Computed values

the gas-phase reaction BH2Br → BHBr + H was studied in a collision-limit estimate on CCSD(T)//PBE0-D3(BJ) (remark: not checked against measurements), where its maximum possible log10 k∞ at 200 °C, k∞ in s⁻¹ equals -31.1, its maximum possible log10 k∞ at 300 °C, k∞ in s⁻¹ equals -22.7 and its maximum possible log10 k∞ at 400 °C, k∞ in s⁻¹ equals -16.8.

the gas-phase reaction Pt(CO)3(PMe3) → Pt(CO)3 + PMe3 was studied in a collision-limit estimate on ωB97M(2)//PBE0-D3(BJ) (remark: not checked against measurements), where its maximum possible log10 k∞ at 200 °C, k∞ in s⁻¹ equals 5.2, its maximum possible log10 k∞ at 300 °C, k∞ in s⁻¹ equals 7.6 and its maximum possible log10 k∞ at 400 °C, k∞ in s⁻¹ equals 9.2.

Within a collision-limit estimate on ωB97M-V//PBE0-D3(BJ), the gas-phase reaction Ga(iPr-amd)3 → Ga(iPr-amd)2 + iPr-amd (iPr-amd: N,N'-diisopropylacetamidinato) (remark: not checked against measurements) is found to have a maximum possible log10 k∞ at 200 °C, k∞ in s⁻¹ of -18.1, a maximum possible log10 k∞ at 300 °C, k∞ in s⁻¹ of -11.0 and a maximum possible log10 k∞ at 400 °C, k∞ in s⁻¹ of -6.1.

Within a collision-limit estimate on ωB97M(2)//PBE0-D3(BJ), the gas-phase reaction Si(hmds)(OMe)3 → Si(OMe)3 + hmds (hmds: bis(trimethylsilyl)amido) (remark: not checked against measurements) is found to have a maximum possible log10 k∞ at 200 °C, k∞ in s⁻¹ of -34.5, a maximum possible log10 k∞ at 300 °C, k∞ in s⁻¹ of -24.7 and a maximum possible log10 k∞ at 400 °C, k∞ in s⁻¹ of -17.8.